Calculated properties

We ran mBEEF on CsIF [I4/mmm] and found that its directionally averaged hole effective mass (harmonic mean) is 1.835 m0.

When Cd4As7P [P1] is calculated with r2SCAN meta-GGA (remark: doubtful), the directionally averaged hole effective mass (harmonic mean) is 0.613 m0.

We ran DFT (PBEsol) on Ta2Ir2AlSb [I-42d] and found that its directionally averaged hole effective mass (harmonic mean) is 0.474 m0, its shear modulus (VRH average) is 83.16 GPa, its E_VRH is 219.0 GPa, its elastic stiffness constant C11 is 294.3 GPa and its elastic stiffness constant C12 is 153.5 GPa.

We ran DFT (PBEsol) on Zn2ZrSn3O10 [Cm] (remark: doubtful) and found that its directionally averaged hole effective mass (harmonic mean) is 1.617 m0.

We ran DFT-LDA on BaSr3S4 [P63/mmc] and found that its directionally averaged hole effective mass (harmonic mean) is 0.437 m0.

When HgMgZn2Te4 [Pm] is calculated with HSE06 hybrid DFT, the directionally averaged hole effective mass (harmonic mean) is 0.265 m0 and the ΔE_mix vs. Pmm2 HgZn3Te4 and Pmm2 HgMg3Te4 is 5.209 meV atom⁻¹.

When PbHg3Se4 [Pmn21] is calculated with r2SCAN meta-GGA, the directionally averaged hole effective mass (harmonic mean) is 0.966 m0.

When Rb2KAt3 [P-3m1] is calculated with r²SCAN+SOC, the directionally averaged hole effective mass (harmonic mean) is 0.726 m0.

We ran r²SCAN+D4 on CdAl4As2P2S [Pm] and found that its directionally averaged hole effective mass (harmonic mean) is 0.384 m0 and its optical transition energy (median) is 5.232 eV.

We ran mBJ on KLaHfZrO6 [Cm] (remark: doubtful) and found that its directionally averaged hole effective mass (harmonic mean) is 3.073 m0.

We ran rVV10 on MgCd2Cl6 [C2/m] and found that its directionally averaged hole effective mass (harmonic mean) is 1.696 m0, its shear modulus (VRH average) is 11.29 GPa, its E_VRH is 29.38 GPa and its Poisson's ratio (Hill) is 0.301.

When LuBiO4 [I41/a] is calculated with r2SCAN meta-GGA (remark: doubtful), the directionally averaged hole effective mass (harmonic mean) is 1.604 m0.

When Sc4Se3STe2 [Cm] is calculated with r²SCAN+rVV10, the directionally averaged hole effective mass (harmonic mean) is 0.496 m0 and the ΔE_mix vs. R3m Sc2Se2Te and R3m Sc2S2Te is 5.606 meV atom⁻¹.

When Cs2KRbAs6 [Fmm2] is calculated with DFT (PBEsol) (remark: doubtful: the gap is so narrow that the bands may be inverted), the directionally averaged hole effective mass (harmonic mean) is 0.449 m0.

We ran HSEsol on P2WO8 [P-3m1] (remark: doubtful) and found that its directionally averaged hole effective mass (harmonic mean) is 5.852 m0.

When Bi4Se3SCl4 [Pm] is calculated with r²SCAN+D4, the directionally averaged hole effective mass (harmonic mean) is 1.493 m0.

When K3Ag3As2 [R-3m] is calculated with PBEsol+D3, the directionally averaged hole effective mass (harmonic mean) is 0.399 m0.

We ran HSE06 hybrid DFT on Cs4HF2Br [Pmmm] and found that its directionally averaged hole effective mass (harmonic mean) is 1.423 m0.

We ran DFT (PBEsol) on K4Cu2SbBi [Amm2] and found that its directionally averaged hole effective mass (harmonic mean) is 0.604 m0, its shear modulus (VRH average) is 8.69 GPa, its E_VRH is 22.59 GPa, its Poisson's ratio (Hill) is 0.300, its longitudinal wave speed cL in a polycrystal is 2.771 km s⁻¹ and its aggregate shear-wave velocity VS is 1.481 km s⁻¹.

We ran HSE06 hybrid DFT on Ba3CaTeSe3 [Amm2] and found that its directionally averaged hole effective mass (harmonic mean) is 0.455 m0 and its ΔE_mix vs. Cmmm Ba3CaSe4 and Cmmm Ba3CaTe4 is 8.530 meV atom⁻¹.

When Ba3Mg5ZnSb6 [P31m] is calculated with DFT (PBEsol), the directionally averaged hole effective mass (harmonic mean) is 0.210 m0 and the ΔE_mix vs. P-3m1 BaZn2Sb2 and P-3m1 BaMg2Sb2 is 5.827 meV atom⁻¹.

When CdGeBr4 [C2/m] is calculated with HSE12s (remark: doubtful), the directionally averaged hole effective mass (harmonic mean) is 1.201 m0.

We ran DFT-LDA on a sheet of BiSbTe3 [Pmn21] (2 layers) (remark: doubtful) and found that its directionally averaged hole effective mass (harmonic mean) is 0.491 m0.

We ran r²SCAN-L on InGeO3 [P-31m] and found that its directionally averaged hole effective mass (harmonic mean) is 0.906 m0.

We ran HLE16 on Cs2Rb2Ag2PAs [Pm] and found that its directionally averaged hole effective mass (harmonic mean) is 3.025 m0.

When a sheet of Pd2GeO6 [C2/m] (2 layers) is calculated with r²SCAN+D3(BJ)-ATM, the directionally averaged hole effective mass (harmonic mean) is 2.700 m0.

We ran MS0 on Al4SeS3Te2 [Cm] and found that its directionally averaged hole effective mass (harmonic mean) is 1.861 m0 and its ΔE_mix vs. I41md Al2Se2Te and I41md Al2S2Te is 1.418 meV atom⁻¹.

When GaAl4InP3Sb3 [Pm] is calculated with r2SCAN meta-GGA, the directionally averaged hole effective mass (harmonic mean) is 0.258 m0, the shear modulus (VRH average) is 38.63 GPa, the E_VRH is 97.12 GPa, the ΔE_mix vs. Pmm2 GaAl5P3Sb3 and Pmm2 GaIn5P3Sb3 is 5.910 meV atom⁻¹, the Poisson's ratio (Hill) is 0.257 and the theoretical Vickers hardness (Hv, empirical model) is 5.833 GPa.

We ran r2SCAN meta-GGA on Ba6MoW3O18 [R3] and found that its directionally averaged hole effective mass (harmonic mean) is 4.435 m0 and its ΔE_mix vs. R-3c Ba3W2O9 and R-3c Ba3Mo2O9 is -0.594 meV atom⁻¹.

We ran DFT-LDA on a sheet of Bi2O2BrI [P4mm] (2 layers) and found that its directionally averaged hole effective mass (harmonic mean) is 0.475 m0.

When IrGeSe [P21] is calculated with SCAN (remark: doubtful), the directionally averaged hole effective mass (harmonic mean) is 0.373 m0.

When MnBe5Te6 [Cm] is calculated with DFT (PBEsol), the directionally averaged hole effective mass (harmonic mean) is 0.307 m0, the shear modulus (VRH average) is 31.19 GPa, the E_VRH is 79.09 GPa, the maximum phonon frequency at Γ (simulation cell) is 485.2 cm^-1, the largest on-site spin moment is 4.197 μB and the ΔE_mix vs. F-43m BeTe and F-43m MnTe is 11.06 meV atom⁻¹.